Task: estimate the mTASK result for trigonal Cu3Ag4Co (P3m1, No. 156).
Answer: N(E) within ~0.2 eV of E_F 0.331 states/eV per atom, near-E_F spin polarization -23.87 % and maximum local spin moment 2.123 μ_B

Task: estimate the DFT (LDA) result for rhombohedral NiPdMn2Sb2 (R3m, No. 160).
Answer: N(E) within ~0.2 eV of E_F 0.256 states/eV per atom, near-E_F spin polarization 89.98 % and maximum local spin moment 3.604 μ_B

Q: What does vdW-DF3-opt1 give for Hf2ZrSe3Te3 (P3m1)?
A: The N(E) within ~0.2 eV of E_F is 0.260 states/eV per atom.

Task: estimate the PBEsol+SOC result for Fe5WSi4 (P4/mmm).
Answer: N(E) within ~0.2 eV of E_F 0.323 states/eV per atom

Task: estimate the DFT (LDA) result for tetragonal PdRh (I41/amd, No. 141).
Answer: N(E) within ~0.2 eV of E_F 1.772 states/eV per atom and mean carrier speed at the Fermi energy 2.945 10⁵ m/s

Task: estimate the r2SCAN+rVV10 result for orthorhombic NiBaGe2 (Cmcm, No. 63).
Answer: N(E) within ~0.2 eV of E_F 0.605 states/eV per atom

Task: estimate the WC result for L12 AgCu3 (Pm-3m).
Answer: N(E) within ~0.2 eV of E_F 0.300 states/eV per atom, shear modulus (VRH average) 49.93 GPa, Young's modulus (Voigt–Reuss–Hill average) 135.3 GPa, elastic constant C11 184.5 GPa, elastic constant C12 141.2 GPa and elastic constant C44 86.47 GPa

Q: What does HSE12s give for cubic SnTi3 (Pm-3m, No. 221) (remark: doubtful: the average over energy may be far from the value at the Fermi level itself, and can even change the other way)?
A: The N(E) within ~0.2 eV of E_F is 0.896 states/eV per atom.

Task: estimate the DFT-PBEsol result for hexagonal Co3ScB2 (P6/mmm, No. 191) (under +1.5% shear between [11-20] and [0001]).
Answer: N(E) within ~0.2 eV of E_F 0.521 states/eV per atom, strain energy E_s 1.127 meV per atom and shear stress 2.409 GPa

Q: What does rev-vdW-DF2 give for cubic InAuPdZr (F-43m, No. 216) (+2% biaxial strain parallel to (111))?
A: The N(E) within ~0.2 eV of E_F is 0.462 states/eV per atom, the mean carrier speed at the Fermi energy is 5.655 10⁵ m/s, the strain energy E_s is 10.41 meV per atom and the mean in-plane stress σ_∥ (positive = tensile) is 4.405 GPa.

Q: What does BEEF-vdW give for tetragonal Al3Ni4Ti (I4/mmm, No. 139)?
A: The N(E) within ~0.2 eV of E_F is 0.446 states/eV per atom.

Task: estimate the DFT-PBEsol result for HfZr3Ni2Ge2Si2 (Cm).
Answer: N(E) within ~0.2 eV of E_F 0.573 states/eV per atom